Relaxed structures from a DFT study of Sb at the Σ17 (530)[001] symmetric tilt grain boundary in bcc Mo

They can include metastable forms and reference structures, such as a clean host or a free molecule. Learned potentials proposed many of the starting structures, and made any amorphous part.

A slab (144 Mo and 1 Sb atoms), relaxed in r2SCAN with the first 24 atoms held:
145
Lattice="9.4523 0 0 4.7262 9.186 0 0 0 38.2" pbc="T T F"
Mo 6.023 6.921 17.161
Mo 9.173 6.921 17.161
Mo 12.324 6.921 17.161
Mo 4.504 4.785 17.497
Mo 7.655 4.785 17.497
Mo 10.805 4.785 17.497
Mo 2.467 2.535 18.453
Mo 5.617 2.535 18.453
Mo 8.768 2.535 18.453
Mo 0.922 0.34 18.576
Mo 4.073 0.34 18.576
Mo 7.224 0.34 18.576
Mo 3.309 4.919 19.626
Mo 6.46 4.919 19.626
Mo 9.611 4.919 19.626
Mo 4.865 7.111 19.786
Mo 8.016 7.111 19.786
Mo 11.166 7.111 19.786
Mo 2.136 0.156 20.697
Mo 5.287 0.156 20.697
Mo 8.438 0.156 20.697
Mo 3.657 2.296 21.05
Mo 6.808 2.296 21.05
Mo 9.958 2.296 21.05
Mo 4.354 4.057 6.492
Mo 7.505 4.056 6.492
Mo 10.656 4.056 6.492
Mo 2.773 2.099 6.912
Mo 5.924 2.099 6.912
Mo 9.075 2.099 6.912
Mo 5.922 9.106 7.471
Mo 9.073 9.106 7.471
Mo 12.224 9.106 7.471
Mo 4.345 6.977 7.934
Mo 7.496 6.977 7.934
Mo 10.647 6.977 7.934
Mo 2.772 4.777 8.415
Mo 5.923 4.777 8.415
Mo 9.074 4.777 8.415
Mo 4.349 2.584 9.036
Mo 7.5 2.584 9.036
Mo 10.65 2.584 9.036
Mo 2.77 0.431 9.539
Mo 5.921 0.431 9.539
Mo 9.072 0.432 9.539
Mo 5.922 7.446 10.055
Mo 9.073 7.446 10.055
Mo 12.224 7.446 10.055
Mo 4.35 5.3 10.603
Mo 7.501 5.301 10.602
Mo 10.652 5.301 10.603
Mo 2.771 3.143 11.17
Mo 5.922 3.143 11.17
Mo 9.072 3.143 11.171
Mo 1.195 0.973 11.714
Mo 4.346 0.973 11.714
Mo 7.497 0.973 11.714
Mo 4.346 8.008 12.229
Mo 7.497 8.008 12.229
Mo 10.648 8.008 12.229
Mo 5.926 5.856 12.776
Mo 9.076 5.856 12.776
Mo 12.227 5.856 12.776
Mo 4.348 3.684 13.319
Mo 7.499 3.684 13.319
Mo 10.65 3.684 13.319
Mo 2.765 1.528 13.871
Mo 5.916 1.528 13.871
Mo 9.067 1.528 13.871
Mo 5.919 8.547 14.402
Mo 9.069 8.547 14.402
Mo 12.22 8.548 14.402
Mo 4.373 6.405 14.927
Mo 7.523 6.405 14.927
Mo 10.674 6.405 14.927
Mo 2.802 4.208 15.452
Mo 5.952 4.208 15.453
Mo 9.103 4.208 15.453
Mo 1.131 2.083 16.062
Mo 4.282 2.083 16.062
Mo 7.433 2.083 16.062
Mo 7.426 9.074 16.515
Mo 10.577 9.074 16.515
Mo 13.728 9.074 16.515
Mo 5.074 4.444 21.68
Mo 8.224 4.443 21.681
Mo 11.376 4.444 21.681
Mo 3.504 6.642 22.147
Mo 6.655 6.641 22.147
Mo 9.805 6.64 22.149
Mo 5.165 8.768 22.748
Mo 8.316 8.766 22.746
Mo 11.467 8.766 22.746
Mo 2.011 1.776 23.276
Mo 5.163 1.777 23.276
Mo 8.315 1.776 23.277
Mo 3.56 3.922 23.799
Mo 6.713 3.922 23.8
Mo 9.862 3.92 23.801
Mo 5.134 6.087 24.33
Mo 8.285 6.085 24.332
Mo 11.435 6.086 24.332
Mo 6.716 8.243 24.887
Mo 9.867 8.24 24.882
Mo 13.019 8.242 24.886
Mo 3.566 1.225 25.422
Mo 6.719 1.225 25.422
Mo 9.869 1.229 25.43
Mo 1.988 3.384 25.973
Mo 5.138 3.389 25.969
Mo 8.29 3.385 25.973
Mo 3.562 5.539 26.493
Mo 6.715 5.539 26.492
Mo 9.865 5.529 26.492
Mo 5.137 7.708 27.043
Mo 8.288 7.699 27.04
Mo 11.438 7.699 27.039
Mo 1.998 0.681 27.598
Mo 5.143 0.665 27.58
Mo 8.288 0.68 27.597
Mo 3.579 2.823 28.124
Mo 6.699 2.822 28.123
Mo 9.864 2.823 28.151
Mo 5.138 5.009 28.67
Mo 8.287 4.981 28.678
Mo 11.439 4.98 28.678
Mo 9.868 7.121 29.173
Mo 13.013 7.149 29.184
Mo 6.72 7.152 29.184
Mo 3.581 0.143 29.782
Mo 6.698 0.142 29.782
Mo 0.413 0.151 29.787
Mo 5.139 2.359 30.214
Mo 2.058 2.332 30.277
Mo 8.223 2.331 30.279
Mo 3.561 4.497 30.735
Mo 6.717 4.496 30.738
Mo 9.862 4.457 30.828
Mo 8.313 6.628 31.286
Mo 11.42 6.631 31.29
Mo 5.141 6.667 31.284
Mo 9.869 8.574 31.733
Mo 6.712 8.717 31.71
Mo 13.026 8.711 31.712
Sb 9.863 1.826 32.483

A slab (143 Mo and 1 Sb atoms), relaxed in r2SCAN with the first 24 atoms held:
144
Lattice="9.4523 0 0 4.7262 9.186 0 0 0 38.2" pbc="T T F"
Mo 6.023 6.921 17.161
Mo 9.173 6.921 17.161
Mo 12.324 6.921 17.161
Mo 4.504 4.785 17.497
Mo 7.655 4.785 17.497
Mo 10.805 4.785 17.497
Mo 2.467 2.535 18.453
Mo 5.617 2.535 18.453
Mo 8.768 2.535 18.453
Mo 0.922 0.34 18.576
Mo 4.073 0.34 18.576
Mo 7.224 0.34 18.576
Mo 3.309 4.919 19.626
Mo 6.46 4.919 19.626
Mo 9.611 4.919 19.626
Mo 4.865 7.111 19.786
Mo 8.016 7.111 19.786
Mo 11.166 7.111 19.786
Mo 2.136 0.156 20.697
Mo 5.287 0.156 20.697
Mo 8.438 0.156 20.697
Mo 3.657 2.296 21.05
Mo 6.808 2.296 21.05
Mo 9.958 2.296 21.05
Mo 4.356 4.057 6.492
Mo 7.506 4.056 6.492
Mo 10.657 4.056 6.492
Mo 2.775 2.1 6.912
Mo 5.926 2.1 6.912
Mo 9.077 2.1 6.912
Mo 5.924 9.106 7.471
Mo 9.075 9.106 7.471
Mo 12.226 9.106 7.471
Mo 4.347 6.978 7.934
Mo 7.497 6.978 7.934
Mo 10.648 6.978 7.934
Mo 2.774 4.777 8.415
Mo 5.925 4.777 8.415
Mo 9.076 4.777 8.415
Mo 4.35 2.585 9.036
Mo 7.501 2.585 9.036
Mo 10.652 2.585 9.036
Mo 2.771 0.432 9.54
Mo 5.922 0.432 9.54
Mo 9.073 0.432 9.54
Mo 5.924 7.447 10.055
Mo 9.075 7.447 10.055
Mo 12.225 7.447 10.055
Mo 4.352 5.301 10.603
Mo 7.503 5.301 10.603
Mo 10.653 5.301 10.603
Mo 2.772 3.143 11.171
Mo 5.923 3.143 11.171
Mo 9.073 3.143 11.171
Mo 1.196 0.973 11.714
Mo 4.347 0.973 11.714
Mo 7.498 0.973 11.714
Mo 4.347 8.008 12.229
Mo 7.498 8.009 12.229
Mo 10.649 8.009 12.229
Mo 5.927 5.856 12.777
Mo 9.077 5.855 12.777
Mo 12.228 5.855 12.777
Mo 4.349 3.684 13.319
Mo 7.5 3.684 13.319
Mo 10.651 3.684 13.319
Mo 2.766 1.528 13.872
Mo 5.917 1.528 13.871
Mo 9.068 1.528 13.872
Mo 5.92 8.548 14.403
Mo 9.07 8.547 14.402
Mo 12.221 8.547 14.402
Mo 4.373 6.405 14.927
Mo 7.524 6.405 14.927
Mo 10.675 6.405 14.927
Mo 2.802 4.207 15.453
Mo 5.952 4.207 15.453
Mo 9.103 4.207 15.453
Mo 1.131 2.083 16.062
Mo 4.282 2.082 16.062
Mo 7.433 2.083 16.062
Mo 7.426 9.074 16.515
Mo 10.576 9.074 16.516
Mo 13.727 9.074 16.516
Mo 5.072 4.44 21.679
Mo 8.223 4.442 21.68
Mo 11.373 4.441 21.68
Mo 9.804 6.641 22.146
Mo 3.501 6.64 22.152
Mo 6.653 6.64 22.152
Mo 5.163 8.761 22.74
Mo 8.313 8.767 22.747
Mo 11.465 8.768 22.746
Mo 2.009 1.774 23.279
Mo 5.16 1.775 23.279
Mo 8.313 1.774 23.279
Mo 3.559 3.917 23.8
Mo 6.71 3.917 23.799
Mo 9.861 3.925 23.797
Mo 5.13 6.082 24.329
Mo 8.281 6.083 24.33
Mo 11.431 6.084 24.331
Mo 6.712 8.24 24.888
Mo 9.863 8.236 24.886
Mo 13.013 8.24 24.889
Mo 3.565 1.226 25.433
Mo 6.715 1.226 25.431
Mo 9.865 1.229 25.416
Mo 1.986 3.38 25.966
Mo 5.134 3.381 25.975
Mo 8.283 3.38 25.969
Mo 3.56 5.53 26.491
Mo 6.708 5.53 26.49
Mo 9.86 5.54 26.509
Mo 5.132 7.701 27.035
Mo 8.287 7.696 27.036
Mo 11.432 7.698 27.037
Mo 1.979 0.671 27.583
Mo 5.138 0.667 27.58
Mo 8.295 0.668 27.584
Mo 9.86 2.822 28.144
Mo 3.562 2.825 28.155
Mo 6.704 2.824 28.153
Mo 5.13 4.978 28.679
Mo 8.277 4.987 28.656
Mo 11.436 4.987 28.657
Mo 6.704 7.133 29.178
Mo 13.016 7.135 29.179
Mo 9.858 7.181 29.218
Mo 3.529 0.157 29.74
Mo 6.737 0.16 29.742
Mo 0.406 0.153 29.806
Mo 5.132 2.287 30.275
Mo 1.963 2.382 30.253
Mo 8.305 2.383 30.257
Mo 9.854 4.431 30.755
Mo 3.566 4.472 30.769
Mo 6.698 4.472 30.769
Mo 8.258 6.6 31.205
Mo 11.461 6.608 31.2
Mo 5.134 6.676 31.26
Mo 6.717 8.668 31.72
Mo 13.004 8.672 31.723
Sb 9.857 8.899 32.12

A slab (143 Mo and 1 Sb atoms), relaxed in r2SCAN with the first 24 atoms held:
144
Lattice="9.4523 0 0 4.7262 9.186 0 0 0 38.2" pbc="T T F"
Mo 6.023 6.921 17.161
Mo 9.173 6.921 17.161
Mo 12.324 6.921 17.161
Mo 4.504 4.785 17.497
Mo 7.655 4.785 17.497
Mo 10.805 4.785 17.497
Mo 2.467 2.535 18.453
Mo 5.617 2.535 18.453
Mo 8.768 2.535 18.453
Mo 0.922 0.34 18.576
Mo 4.073 0.34 18.576
Mo 7.224 0.34 18.576
Mo 3.309 4.919 19.626
Mo 6.46 4.919 19.626
Mo 9.611 4.919 19.626
Mo 4.865 7.111 19.786
Mo 8.016 7.111 19.786
Mo 11.166 7.111 19.786
Mo 2.136 0.156 20.697
Mo 5.287 0.156 20.697
Mo 8.438 0.156 20.697
Mo 3.657 2.296 21.05
Mo 6.808 2.296 21.05
Mo 9.958 2.296 21.05
Mo 4.354 4.057 6.492
Mo 7.505 4.057 6.492
Mo 10.656 4.058 6.492
Mo 2.774 2.1 6.912
Mo 5.924 2.1 6.912
Mo 9.075 2.1 6.912
Mo 5.923 9.107 7.471
Mo 9.073 9.107 7.471
Mo 12.224 9.107 7.471
Mo 4.345 6.978 7.934
Mo 7.496 6.978 7.934
Mo 10.647 6.978 7.934
Mo 2.773 4.778 8.416
Mo 5.923 4.778 8.416
Mo 9.074 4.778 8.416
Mo 4.349 2.585 9.036
Mo 7.499 2.585 9.036
Mo 10.65 2.585 9.036
Mo 2.77 0.432 9.54
Mo 5.921 0.432 9.54
Mo 9.072 0.432 9.54
Mo 5.922 7.447 10.055
Mo 9.073 7.447 10.055
Mo 12.224 7.447 10.055
Mo 4.351 5.301 10.603
Mo 7.501 5.301 10.603
Mo 10.652 5.301 10.603
Mo 2.771 3.144 11.171
Mo 5.922 3.144 11.171
Mo 9.072 3.144 11.171
Mo 1.195 0.974 11.714
Mo 4.346 0.974 11.714
Mo 7.497 0.974 11.714
Mo 4.346 8.009 12.229
Mo 7.497 8.009 12.229
Mo 10.648 8.009 12.229
Mo 5.926 5.856 12.777
Mo 9.077 5.856 12.777
Mo 12.227 5.856 12.777
Mo 4.348 3.685 13.319
Mo 7.499 3.685 13.319
Mo 10.65 3.685 13.319
Mo 2.765 1.529 13.871
Mo 5.916 1.529 13.872
Mo 9.067 1.529 13.872
Mo 5.919 8.548 14.402
Mo 9.07 8.548 14.402
Mo 12.22 8.548 14.402
Mo 4.373 6.406 14.927
Mo 7.524 6.406 14.928
Mo 10.675 6.406 14.927
Mo 2.802 4.208 15.453
Mo 5.953 4.208 15.453
Mo 9.103 4.209 15.453
Mo 1.131 2.083 16.062
Mo 4.282 2.083 16.062
Mo 7.432 2.083 16.061
Mo 7.426 9.075 16.515
Mo 10.577 9.075 16.515
Mo 13.727 9.075 16.515
Mo 5.073 4.439 21.673
Mo 8.224 4.442 21.681
Mo 11.375 4.443 21.682
Mo 3.503 6.641 22.148
Mo 6.65 6.64 22.149
Mo 9.803 6.64 22.15
Mo 5.164 8.774 22.746
Mo 8.315 8.766 22.744
Mo 11.465 8.766 22.745
Mo 2.012 1.776 23.279
Mo 5.163 1.777 23.272
Mo 8.313 1.775 23.279
Mo 3.559 3.925 23.806
Mo 6.711 3.924 23.805
Mo 9.862 3.919 23.8
Mo 5.133 6.087 24.318
Mo 8.284 6.085 24.333
Mo 11.433 6.085 24.334
Mo 6.713 8.235 24.883
Mo 9.864 8.242 24.882
Mo 13.015 8.235 24.883
Mo 3.565 1.23 25.42
Mo 6.717 1.23 25.421
Mo 9.867 1.236 25.439
Mo 1.982 3.385 25.974
Mo 5.136 3.39 25.973
Mo 8.29 3.386 25.974
Mo 3.559 5.534 26.5
Mo 6.71 5.534 26.498
Mo 9.863 5.53 26.486
Mo 5.135 7.697 27.03
Mo 8.286 7.702 27.031
Mo 11.44 7.701 27.03
Mo 1.994 0.668 27.576
Mo 5.14 0.669 27.588
Mo 8.288 0.668 27.575
Mo 3.555 2.82 28.137
Mo 6.717 2.82 28.136
Mo 9.864 2.843 28.174
Mo 5.136 4.99 28.695
Mo 8.284 4.989 28.672
Mo 11.441 4.991 28.671
Mo 9.863 7.133 29.168
Mo 6.713 7.159 29.178
Mo 13.014 7.159 29.177
Mo 0.412 0.128 29.774
Mo 3.572 0.167 29.758
Mo 6.701 0.167 29.759
Mo 2.049 2.278 30.22
Mo 8.217 2.273 30.225
Mo 5.136 2.344 30.258
Mo 3.562 4.47 30.747
Mo 6.712 4.468 30.746
Sb 9.858 4.368 31.215
Mo 5.138 6.684 31.316
Mo 8.267 6.757 31.258
Mo 11.455 6.757 31.26
Mo 13.053 8.616 31.75
Mo 9.867 8.78 31.686
Mo 6.679 8.611 31.756

A slab (143 Mo and 1 Sb atoms), relaxed in r2SCAN with the first 24 atoms held:
144
Lattice="9.4523 0 0 4.7262 9.186 0 0 0 38.2" pbc="T T F"
Mo 6.023 6.921 17.161
Mo 9.173 6.921 17.161
Mo 12.324 6.921 17.161
Mo 4.504 4.785 17.497
Mo 7.655 4.785 17.497
Mo 10.805 4.785 17.497
Mo 2.467 2.535 18.453
Mo 5.617 2.535 18.453
Mo 8.768 2.535 18.453
Mo 0.922 0.34 18.576
Mo 4.073 0.34 18.576
Mo 7.224 0.34 18.576
Mo 3.309 4.919 19.626
Mo 6.46 4.919 19.626
Mo 9.611 4.919 19.626
Mo 4.865 7.111 19.786
Mo 8.016 7.111 19.786
Mo 11.166 7.111 19.786
Mo 2.136 0.156 20.697
Mo 5.287 0.156 20.697
Mo 8.438 0.156 20.697
Mo 3.657 2.296 21.05
Mo 6.808 2.296 21.05
Mo 9.958 2.296 21.05
Mo 4.354 4.058 6.492
Mo 7.504 4.058 6.492
Mo 10.655 4.058 6.492
Mo 2.773 2.101 6.912
Mo 5.924 2.1 6.912
Mo 9.074 2.101 6.912
Mo 5.922 9.107 7.471
Mo 9.073 9.107 7.471
Mo 12.223 9.107 7.471
Mo 4.345 6.978 7.934
Mo 7.495 6.979 7.934
Mo 10.646 6.979 7.934
Mo 2.772 4.778 8.416
Mo 5.923 4.778 8.415
Mo 9.073 4.778 8.415
Mo 4.348 2.586 9.036
Mo 7.499 2.586 9.036
Mo 10.65 2.586 9.037
Mo 2.769 0.433 9.54
Mo 5.92 0.433 9.54
Mo 9.071 0.433 9.54
Mo 5.922 7.447 10.055
Mo 9.072 7.447 10.055
Mo 12.223 7.447 10.055
Mo 4.35 5.301 10.603
Mo 7.501 5.301 10.603
Mo 10.651 5.301 10.603
Mo 2.77 3.144 11.171
Mo 5.921 3.144 11.171
Mo 9.072 3.144 11.171
Mo 1.195 0.974 11.715
Mo 4.345 0.974 11.714
Mo 7.496 0.974 11.714
Mo 4.346 8.009 12.229
Mo 7.496 8.009 12.23
Mo 10.647 8.009 12.229
Mo 5.925 5.856 12.777
Mo 9.076 5.856 12.777
Mo 12.227 5.856 12.777
Mo 4.348 3.685 13.319
Mo 7.499 3.685 13.319
Mo 10.649 3.685 13.319
Mo 2.765 1.529 13.872
Mo 5.916 1.529 13.872
Mo 9.066 1.529 13.872
Mo 5.918 8.549 14.403
Mo 9.069 8.548 14.402
Mo 12.22 8.548 14.403
Mo 4.372 6.406 14.927
Mo 7.523 6.406 14.927
Mo 10.674 6.406 14.927
Mo 2.802 4.208 15.452
Mo 5.952 4.208 15.452
Mo 9.103 4.208 15.453
Mo 1.131 2.083 16.062
Mo 4.281 2.083 16.062
Mo 7.432 2.083 16.062
Mo 7.425 9.074 16.515
Mo 10.577 9.074 16.516
Mo 13.727 9.074 16.516
Mo 5.074 4.447 21.684
Mo 8.225 4.448 21.682
Mo 11.375 4.446 21.684
Mo 3.505 6.639 22.14
Mo 6.656 6.643 22.151
Mo 9.808 6.644 22.15
Mo 5.165 8.768 22.747
Mo 8.316 8.769 22.748
Mo 11.468 8.766 22.746
Mo 2.013 1.778 23.276
Mo 5.162 1.779 23.274
Mo 8.314 1.785 23.273
Mo 3.562 3.923 23.804
Mo 6.713 3.924 23.802
Mo 9.864 3.924 23.802
Mo 5.137 6.088 24.338
Mo 8.287 6.089 24.332
Mo 11.437 6.088 24.337
Mo 6.721 8.245 24.892
Mo 9.866 8.245 24.892
Mo 13.018 8.241 24.866
Mo 3.568 1.229 25.423
Mo 6.719 1.228 25.422
Mo 9.868 1.226 25.424
Mo 1.987 3.386 25.974
Mo 5.14 3.386 25.975
Mo 8.289 3.402 25.98
Mo 3.564 5.536 26.495
Mo 6.716 5.544 26.503
Mo 9.864 5.543 26.501
Mo 5.141 7.695 27.03
Mo 8.291 7.701 27.034
Mo 11.44 7.697 27.033
Mo 8.296 0.677 27.546
Mo 2.001 0.689 27.594
Mo 5.141 0.691 27.594
Mo 6.728 2.828 28.139
Mo 9.858 2.829 28.139
Mo 3.564 2.82 28.151
Mo 5.142 4.977 28.686
Mo 8.291 5.016 28.687
Mo 11.438 4.976 28.684
Mo 13.017 7.128 29.185
Mo 6.704 7.18 29.199
Mo 9.884 7.179 29.198
Mo 0.389 0.168 29.714
Mo 6.743 0.174 29.719
Mo 3.568 0.123 29.779
Mo 2.011 2.319 30.312
Mo 5.123 2.32 30.315
Mo 8.294 2.347 30.284
Mo 6.715 4.435 30.706
Mo 9.869 4.431 30.704
Mo 3.567 4.467 30.755
Mo 5.126 6.679 31.3
Mo 11.464 6.681 31.295
Sb 8.294 6.688 31.71
Mo 13.024 8.565 31.738
Mo 6.497 8.958 31.671
Mo 10.087 8.965 31.672
